DFT results

Crystal  Symmetry  System  Theory  Remark  Calculated energy gap between occupied and unoccupied states [eV]
Si3As4  P31c  Al_Si center (site 2 of 2), 1 of 12 replaced  DFT (PBEsol)  -  0.000
chalcostibite CuSbS2  -  Mn_Cu center, 1 of 8 replaced  DFT-LDA  doubtful: the moment doesn't fit the electron count, so bands are partly filled on this k-mesh  0.000